Calculated properties

Calculations on N on the O site neighboring C on the O site in monoclinic O2Zr (charge +2, spin 1/2, on the O site with 3 Zr at a mean 2.09 Å and the O site with 3 Zr at a mean 2.09 Å, about C1 symmetry, nucleus: Zr with 5 O at 2.06 to 2.18 Å, 1 N at 2.28 Å and 1 C at 2.29 Å, 2.29 Å from the atom with the most spin) with DD-PBE0 on HSE06 geometries (remark: not checked against measurements) yield a quadrupolar coupling constant of ⁹¹Zr of 33.1 MHz.